When a nearest-neighbor O_{Se}–V_{Se} pair in 2H-tungsten(IV) selenide (2H polytype, at the measured lattice, charge -1, Cs but nearly C3v symmetry) is calculated with RPBE, the mean distance from O to 3 W neighbours (for the defect's O) is 2.069 Å.